Simulation summary

r²SCAN run on ordered Sc₀.₅Al₀.₅N (P3m1), at 5 GPa (remark: without LO-TO splitting) finished: highest Γ-point phonon frequency = 709 cm⁻¹